DFT results

The (C_O–Si_Hf) defect complex in o-HfO₂ [Pca2₁] (charge -1, spin 1/2, on the O site with 4 Hf at a mean 2.18 Å, about C1 symmetry, nucleus: Hf with 6 O at 2.05 to 2.29 Å and 1 C at 2.42 Å, 2.42 Å from the atom with the most spin) was studied in DD-PBE0 on HSE06 geometries (remark: this charge is never the stable one; the electron may be partly the host's own), where its Voronoi spin population of the atom equals 0.008 electrons.